First-principles data

Calculations on a parallel bilayer of GaSe-type AlSe on GaSe sliding from AbbA BccB to AbbA CaaC stacking (sites lettered from the bottom, anions in capitals, strained to a common lattice) with r2SCAN+rVV10 (remark: not checked against measurements; the shear stress is rough) yield a peak interlayer shear stress (out of AbbA CaaC stacking) of 242 MPa.

With DFT (LDA), we obtain for an antiparallel bilayer of MgCl2 on SnS2 sliding from AbC AcB to AbC BaC stacking (sites lettered from the bottom, anions in capitals, strained to a common lattice) (remark: not checked against measurements) an interlayer shear strength τs out of AbC AcB stacking of 242 MPa.

With optB86b-vdW, we obtain for an antiparallel bilayer of HfS2 on ZrS2 sliding from AbC AcB to AbC BaC stacking (sites lettered from the bottom, anions in capitals, strained to a common lattice) (remark: not checked against measurements) an interlayer shear strength τs out of AbC AcB stacking of 262 MPa.

With r2SCAN+rVV10, we obtain for single-layer GaSe topped by a parallel CdCl₂ monolayer that slides to take the stacking sequence from AbbA BcA to AbbA CaB (bottom-up stacking notation, uppercase anions, strained into a commensurate 1×1 cell) (remark: not checked against measurements; the shear stress is rough) a peak interlayer shear stress (out of AbbA CaB stacking) of 249 MPa.

Calculations on a parallel bilayer of H-WTe2 on PtS2 sliding from AbC AbA to AbC BcB stacking (sites lettered from the bottom, anions in capitals, strained to a common lattice) with DFT (LDA) (remark: not checked against measurements) yield a peak interlayer shear stress (out of AbC BcB stacking) of 700 MPa.

With rev-vdW-DF2, we obtain for AP-stacked bilayer PtS₂ along the sliding path from AbC AcB to AbC BaC (under -2% biaxial strain, stacking listed bottom to top, anions in uppercase) (remark: not checked against measurements) an interlayer shear strength of 541 MPa.